Simulation summary

r²SCAN gives the (114) surface of RuZn3 in I4/mmm (ending in RuZn3 over RuZn3) a perpendicular relaxation of the outermost ruthenium atoms away from the slab's central plane of -0.21 angstrom.
r²SCAN gives a random alloy of Pt3Ge0.25Ga0.75 in I4/mcm an E_f of -0.44 eV per atom.
DD-RSH-CAM predicts that a substitutional bromine impurity at the selenium site in Hg₂P₂Se₆ in C2/c (site 8f at 0.21 0.11 0.16) has a transition level (+1/-1) above E_v of 1.47 eV and a transition level (+1/-1) below E_c of 0.67 eV.
r²SCAN with HSE06 band edges predicts that a substitutional nitrogen impurity at the oxygen site in two-layer pseudowollastonite (calcium metasilicate) in C2/c (site 8f at 0.11 0.31 0.75) (remark: further charges may be stable) has a spectral width of the emission at T = 300 K (e⁻ capture, initial q = 0) of 0.80 eV.
r²SCAN gives Sb and Zn on each other's sites in 6H-perovskite Ba₃ZnSb₂O₉ (charge: 0) an energy cost of swapping two nearby atoms of 1.55 eV.
r²SCAN+rVV10 gives TiAt2 in P-3m1 an exfoliation energy per unit area of 14.7 meV/Å², an energy per atom required to isolate a layer from the bulk of 76 meV/atom and a single-layer ionization energy (IE) of 4.23 eV.
r²SCAN gives a (111)-oriented surface of Ta₃Ni₂Si in Fd-3m (terminated by 3 Ta, with Si beneath) a work function Φ of 4.27 eV.
r²SCAN+rVV10 gives a (001)-oriented surface of Cu₂CdSnTe₃Se in Cm (terminated by a half layer of Cu, with TeSe beneath, from the bulk band edges) an ionization potential (IP) of 4.84 eV.
r²SCAN gives the (211) surface of TbFe4P12 in Im-3 (ending in P over TbFe2 and, on the other side, ending in P over P and P) a surface energy γ̄ (mean of top and bottom surfaces) of 1.79 J m-2 and a mean direction-averaged surface stress (tensile positive) of 0.2 N/m.
HSE06 predicts that the sulfur vacancy in HoCuS₂ in Pnma (site 4c at 0.3 0.25 0.26) (remark: further charges may be stable; 4f levels left out) has a transition level (+2/0) above E_v of 1.27 eV and a transition level (+2/0) below E_c of 1.36 eV.
r²SCAN with HSE06 band edges gives an interstitial hydrogen atom in Na₃BP₂ in P2₁/c (in the growth that favours it most) a defect formation energy at the valence band maximum (q = +1) of 0.45 eV, a defect formation energy at the valence band maximum (q = 0) of 1.58 eV and a defect formation energy at the valence band maximum (q = -1) of 2.40 eV.
r²SCAN gives a (20-1)-oriented surface of Na₂UTe₂O₁₀ in C2/m (O-terminated, with Na beneath) a perpendicular relaxation of the outermost oxygen atoms away from the slab's central plane of 0.16 angstrom.
HSE06 gives a (101)-oriented surface of Ag₂CdSiTe₂Se₂ in Fmm2 (Se-terminated, with CdSi beneath, from the bulk band edges) an ionization potential (IP) of 6.32 eV.
HSE06 gives a substitutional niobium impurity at the zirconium site in m-zirconia an emission linewidth at 300 K for hole capture by the 0 charge state of 0.67 eV.
HSE06 gives a (10-11)-oriented surface of YAl₃C₃ in P6₃/mmc (terminated by a half layer of Y, with AlC beneath, from the bulk band edges) an E_vac − E_CBM of 3.25 eV.
r²SCAN gives a vacancy–fluorine defect pair (V_{Hf}–F_{O}) in monoclinic hafnium oxide a lowest total energy found for defects 4.87 Å apart minus that of the nearest pair in the -3 charge state of 1.06 eV and a lowest total energy found for defects 4.98 Å apart minus that of the nearest pair in the -3 charge state of 1.12 eV.
r²SCAN+rVV10 gives a (001)-oriented surface of Ca₁₀Bi₄O₃ in I4/mmm (Ca₂O-terminated, with CaBi beneath and, on the other side, CaBi-terminated, with O beneath) a surface energy γ̄ (mean of top and bottom surfaces) of 0.31 J m-2 and a mean direction-averaged surface stress (tensile positive) of 1.7 N/m.
r²SCAN predicts that the (10-10) surface of LaPt2B in P6222 (ending in half a plane of LaB over 2 Pt) has an average surface stress (f_xx + f_yy)/2 (positive in tension) of 1.1 N/m.
HSE06 predicts that a silicon–carbon defect pair (Si_{Ga}–C_{N}) in hexagonal gallium nitride (remark: the host may rearrange around C_N(+3)) has a pairing energy (isolated defects minus complex) for Fermi level at the valence band maximum of -0.13 eV.
r²SCAN gives the (101) surface of Sr3Cu2Fe2O5S2 in I4/mmm (ending in S over Cu and, on the other side, ending in FeO over O) a surface energy γ̄ (mean of top and bottom surfaces) of 0.95 J m-2, an occupied surface-state energy relative to the VBM of 0.34 eV, an empty surface state depth below E_C of 0.17 eV and a mean direction-averaged surface stress (tensile positive) of 1.4 N/m.
r²SCAN with HSE06 band edges predicts that a substitutional germanium impurity at the boron site in takedaite (calcium orthoborate) (remark: further charges may be stable) has a number of unpaired electrons (q = +1) of 0.00, a number of unpaired electrons (q = 0) of 1 and a number of unpaired electrons (q = -1) of 0.00.
r²SCAN with HSE06 band edges predicts that the iridium vacancy in MgZrIrIn in F-43m has a donor level (+1/0) above E_v of 0.80 eV, a donor level (+1/0) below E_c of 0.31 eV, an acceptor level (0/-1) above E_v of 0.93 eV and an acceptor level (0/-1) below E_c of 0.18 eV.
r²SCAN gives a (110)-oriented surface of Y₂ZrS₅ in Pnma (S-terminated, with 2 S beneath) an average surface stress (f_xx + f_yy)/2 (positive in tension) of 1.4 N/m.
r²SCAN with HSE06 band edges gives a substitutional nitrogen impurity at the sulfur site in CdZnS₂ in Pna2₁ (site 4a at 0.07 0.61 0.64) (remark: further charges may be stable) a spectral width of the emission at T = 300 K (e⁻ capture, initial q = 0) of 0.28 eV.